With DFT-r2SCAN, we obtain for Mn<sub>2</sub>Rh<sub>4</sub>SnSb (manganese rhodium tin antimonide) (No. 166) a formation energy from the elements of -0.54 eV/atom.
With DFT-PBEsol, we obtain for TiP-type ZrAs (P63/mmc) a formation energy from the elements of -1.22 eV/atom.